- Sc5Ge3 in P63/mcm, dilute Ir solute: r²SCAN (remark: it replaces Ge; with a chemical potential of -2.45 eV for the replaced atom) solution energy E$_{sol}$ (elemental solute reference) -2.00 eV
- Co$_2$Al$_5$ in P6$_3$/mmc, tin dissolved at low concentration: r²SCAN (remark: it replaces Al; with a chemical potential of -0.24 eV for the replaced atom) solution energy E$_{sol}$ (elemental solute reference) 0.97 eV
- β-V$_3$S, silicon dissolved at low concentration: r²SCAN (remark: it replaces S; with a chemical potential of -2.64 eV for the replaced atom) solution energy E$_{sol}$ (elemental solute reference) -2.04 eV
- ScCo$_3$C in Pm$\bar{3}$m, indium dissolved at low concentration: r²SCAN (remark: it replaces Sc; with a chemical potential of -0.83 eV for the replaced atom) solution energy E$_{sol}$ (elemental solute reference) 0.56 eV
- D88 Zr$_5$Si$_3$, phosphorus dissolved at low concentration: r²SCAN (remark: it replaces Si; with a chemical potential of -1.84 eV for the replaced atom) solution energy E$_{sol}$ (elemental solute reference) -2.91 eV
- AlTi$_7$N$_8$ in Fm$\bar{3}$m, silicon dissolved at low concentration: r²SCAN (remark: it replaces Al; with a chemical potential of -2.23 eV for the replaced atom) solution energy E$_{sol}$ (elemental solute reference) 0.40 eV
- Ba$_2$Ir$_3$O$_9$ in I23, cobalt dissolved at low concentration: r²SCAN (remark: it replaces Ir; with a chemical potential of -0.7 eV for the replaced atom) solution energy E$_{sol}$ (elemental solute reference) -1.07 eV
- α-WB in I41/amd, dilute Ir solute: r²SCAN (remark: it replaces W; with a chemical potential of -0.41 eV for the replaced atom) solution energy E$_{sol}$ (elemental solute reference) 1.18 eV